DFT results

| compound | space group | case | theory | remark | result |
|---|---|---|---|---|---|
| Ag1 B1 Hg2 S4 | Pmn21 | Be-on-B substitution, in the growth that favours it most | r2SCAN with HSE06 band edges | - | midgap formation energy 0.57 eV |
| HZO | Pc | Al–Sr defect pair (Al(Zr)–Sr(Hf)), an ordered alloy | HSE06 hybrid DFT | the host may rearrange around Al_Zr–Sr_Hf(-1) | metastable ε(-/2-) − Ev 2.11 eV; metastable Ec − ε(-/2-) 3.47 eV |
| Ba5 P4 | Pnma | (100) surface, 2 Ba termination above 2 Ba and P, from the bulk band edges | HSE06 hybrid DFT | - | electron affinity (EA) 0.75 eV |
| 2H-SnS2 | P-3m1 | Al on Sn's site | r2SCAN+rVV10 with HSE06 band edges | - | ε(0/-) − Ev 0.70 eV; Ec − ε(0/-) 1.61 eV |
| BaSi4O9 | P321 | Ba vacancy | r2SCAN with HSE06 band edges | further charges may be stable | no. of unpaired e⁻ (charge +2) 0.00; no. of unpaired e⁻ (charge -1) 1; no. of unpaired e⁻ (charge -2) 0.00 |
| L12 lanthanum tristannide | - | neutral La vacancy, La-rich | r2SCAN meta-GGA | - | ΔEf 2.74 eV |
| Br1 Cu1 Hg1 Se1 | Pmma | Mg-on-Cu substitution | r2SCAN+rVV10 with HSE06 band edges | - | ε(+/-) − Ev 1.50 eV; Ec − ε(+/-) 0.32 eV |
| Ca1 N2 Ti1 | Pmmn | (100) surface, Ca1 N2 Ti1 termination above Ca1 N2 Ti1 | r2SCAN meta-GGA | - | outward shift δz of outer Ca atoms with respect to mid-slab -0.29 Å; outward shift δz of outer Ti atoms with respect to mid-slab -0.02 Å |
| Ba4 Nb2 O9 | P63/m | Ti-on-Nb substitution | r2SCAN with HSE06 band edges | - | FWHM at room temperature of the luminescence from electron capture by a centre of charge 0 0.70 eV |
| strontium metaborate | Pbcn | hole self-trapping | r2SCAN meta-GGA | - | stabilisation energy of the self-trapped state 1.02 eV; energy level above the valence band maximum 2.44 eV; distortion energy E_dist 1.42 eV; hopping energy barrier E_hop 0.42 eV |
| Se7 Te1 Zn8 | F-43m | Se-on-Zn antisite, site 16e at 0.13 0.13 0.13 | r2SCAN with HSE06 band edges | - | ε(2+/+) − Ev 0.22 eV; Ec − ε(2+/+) 1.91 eV; ε(+/0) − Ev 0.49 eV; Ec − ε(+/0) 1.63 eV; ε(0/-) − Ev 1.72 eV; Ec − ε(0/-) 0.41 eV |
| Al2 Pd1 | Fm-3m | Al–Pd antisite pair, charge: 0 | r2SCAN meta-GGA | - | antisite pair formation energy (nearby sites) 2.19 eV |
| BaGaF5 | P212121 | Zn on Ga's site, in the growth that favours it most | r2SCAN with HSE06 band edges | further charges may be stable; Its formation energy is below zero at every Fermi level, so either the crystal takes up this defect in bulk, or a competing phase that would limit it isn't listed | midgap formation energy -0.86 eV |
| wurtzite beryllia | P63mc | F–vacancy defect pair (F(O)–V(O)) | HSE06 hybrid DFT | - | association energy (> 0 is attractive) for Fermi level at the valence band maximum -1.11 eV; association energy (> 0 is attractive) for Fermi level in the middle of the gap 0.06 eV; association energy (> 0 is attractive) for neutral defects 1.17 eV |
| Mg3ZnSe4 | P-43m | Zn on Se's site | r2SCAN+rVV10 with HSE06 band edges | further charges may be stable | ε(2+/+) − Ev 1.88 eV; Ec − ε(2+/+) 1.37 eV; ε(+/0) − Ev 2.07 eV; Ec − ε(+/0) 1.18 eV; ε(0/-) − Ev 3.12 eV; Ec − ε(0/-) 0.13 eV |
| Br3 Cd1 Tl1 | Pnma | (001) surface, Br termination above Tl, from the bulk band edges | HSE06 hybrid DFT | - | VBM depth below vacuum 6.57 eV |
| Co0.25Cr0.75Si | P213 | disordered solid solution | r2SCAN meta-GGA | - | heat of formation -0.21 eV atom⁻¹ |
| Ga6 N1 Zr10 | P-31m | (0001) surface, 2 Zr termination above 3 Ga | r2SCAN meta-GGA | - | work function Φ 2.92 eV |
| Ba6 Ni1 Pd1 | P-31c | (10-11) surface, Ba termination above Ba and Ba | r2SCAN meta-GGA | - | work function Φ 2.27 eV |
| Mg3 N4 Si1 Sr1 | I41/a | Sr-on-Mg antisite, site 16f at 0.03 0.4 0.06 | r2SCAN with HSE06 band edges | - | ZPL energy for electron capture by the +1 charge state 2.96 eV; reorganization energy for electron capture by the q = +1 defect 0.83 eV; average phonon energy ⟨ħω⟩ for electron trapping at a defect of charge +1 68 meV; Huang–Rhys factor (lower bound) for electron capture in the +1 charge state 12.3; classical barrier for nonradiative electron capture in the +1 charge state 1.35 eV; emission maximum assuming radiative electron capture by a center of charge +1 2.12 eV |
| scandium(III) selenide | Fddd | (010) surface, Sc2Se3 termination above Sc2Se3, from the bulk band edges | HSE06 hybrid DFT | - | VBM depth below vacuum 5.71 eV |
| Cd1 Mg1 Se2 | P3m1 | F-on-Se substitution, site 1b at 1/3 2/3 0.11, in the growth that favours it most | r2SCAN+rVV10 with HSE06 band edges | further charges may be stable | midgap formation energy 1.44 eV |
| NiSi | Pnma | Ge migration by the vacancy mechanism, orthorhombic, on Ni's site, paired with a vacancy of Ni | r2SCAN meta-GGA | - | migration barrier along [0 1 0] 2.33 eV; energy of the highest saddle point for an impurity jump 1.48 eV; upper-bound migration energy Em parallel to the (0 0 1) plane 2.51 eV; upper bound on the 3D migration barrier 2.59 eV |
| CaCl2·6H2O | P321 | (10-11) surface, ending in H over H, O and H, from the bulk band edges | r2SCAN+rVV10 | - | electron affinity (EA) 1.54 eV |